First-principles data

Formula; Symmetry; System; Method; Result
ordered RuP0.5As0.5 (010) surface; Pmc21; 19.4 Å film; DFT-PBEsol; vacuum work function 4.28 eV
CaMgSi; Pnma; -; DFT-PBEsol; calculated occupied-unoccupied gap 0.000 eV
SnGe3Si2N8; Pm; neutral N vacancy (site 8 of 8), 28-atom cell, from the pure elements; DFT-PBEsol; defect formation energy 4.13 eV
GaAlSbAs; R3m; Te substituting for Sb, 1 in 7; PET-MAD-S 1.6 (machine-learned potential); energy of substitution -0.25 eV